added oxygen atom in amorphous VN, begun with parallel moments, mean over cells, without zero-point energy / GGA-PBEsol (remark: not checked against measurements; a most stable site has a host atom moved to another place, and a lower one may have been missed; the magnetic state may change with the impurity at a site; the glass itself settled at a site, which makes this unsure; leaves out a cell with no converged saddle; for H in metallic glasses such barriers are mostly above the measured ones; a learned potential made the glass) / activation energy of diffusion: 2.77 eV
an extra F atom in amorphous W2C, mean over cells, without zero-point energy / PBEsol on rescaled r²SCAN geometries (remark: not checked against measurements; the glass itself settled at a site, which makes this unsure; a most stable site has a host atom moved to another place, and a lower one may have been missed; the search's rougher settings may have chosen the wrong site or path; the chain of hops may not join up in DFT; an unconverged hop may be higher; for H in metallic glasses such barriers are mostly above the measured ones; a learned potential made the glass) / activation energy of diffusion: 2.76 eV
added bromine atom in amorphous Ru50Ta50, in one cell, at the highest saddle of the easiest endless path, with nearby atoms Ru 2.36, Ru 2.42, Ta 2.54, Ta 2.54, Ta 2.61, Ta 2.64 Å away, without zero-point energy / PBEsol on rescaled r²SCAN geometries (remark: not checked against measurements; a site's energy may be too low, if the glass itself settled; for H in metallic glasses such barriers are mostly above the measured ones; a learned potential made the glass) / activation energy of diffusion: 2.88 eV
added oxygen atom in amorphous NbN, averaged over structural models, ZPE neglected / r²SCAN (remark: not checked against measurements; a most stable site has a host atom moved to another place, and a lower one may have been missed; a cell of the glass isn't fully settled; the settled glass's own saddles weren't calculated, which makes the barrier unsure; for H in metallic glasses such barriers are mostly above the measured ones; a learned potential made the glass) / activation energy of diffusion: 2.76 eV
added oxygen atom in amorphous Ta4N5, in one simulation cell, at the highest saddle point of the most favorable long-range diffusion path, 1.96, 1.96 and 2.07 Å from neighboring Ta atoms, excluding zero-point energy / r²SCAN (remark: not checked against measurements; a most stable site has a host atom moved to another place, and a lower one may have been missed; for H in metallic glasses such barriers are mostly above the measured ones; a learned potential made the glass) / activation energy of diffusion: 3.37 eV
added boron atom in amorphous TaN, in one cell, at the highest saddle of the easiest endless path, with nearby atoms N 2.02, N 2.09, Ta 2.14, Ta 2.20, Ta 2.21, Ta 2.36, Ta 2.43 Å away, without zero-point energy / RPBE on rescaled r²SCAN geometries (remark: not checked against measurements; a most stable site has a host atom moved to another place, and a lower one may have been missed; for H in metallic glasses such barriers are mostly above the measured ones; a learned potential made the glass) / activation energy of diffusion: 2.82 eV
added sulfur atom in amorphous Ti35Al15N50, single model, transition state limiting the easiest long-range path, neighbours N (1.69 Å), Ti (2.28 Å), Ti (2.31 Å), Ti (2.40 Å), ZPE not included / PBEsol on rescaled r²SCAN geometries (remark: not checked against measurements; a most stable site has a host atom moved to another place, and a lower one may have been missed; an unconverged hop may be higher; for H in metallic glasses such barriers are mostly above the measured ones; a learned potential made the glass) / activation energy of diffusion: 4.68 eV